Calculated properties

PBEsol ΔSCF on r2SCAN geometries run on amorphous SiO2 between Ru(0001) electrodes with 1.1 more O per nm², Ru atom (bonded to 11 Ru at 2.55 to 2.75 Å; 2.6 Å from the defect's centre; 2.1 Å into the electrode from the electrode's outer plane) at a Ru vacancy (4.2 Å into the electrode from the electrode's outer plane) in a stack (remark: atoms' shifts narrowly missed their lab check; one small model of the interface) finished: Ru 3d binding-energy shift from gaseous RuO4 (Fermi-level reference for the solid, vacuum-level reference for the gas) = -14.63 eV, EB(Ru 3d) − mean EB(Ru 3d, defect-free electrode interior) = -0.04 eV, Ru 3d core-level shift in the initial-state approximation, relative to the average for atoms inside the electrode in the absence of the defect = 0.05 eV, Ru 3d CLS, final-state part (ref. electrode interior mean, no defect) = -0.09 eV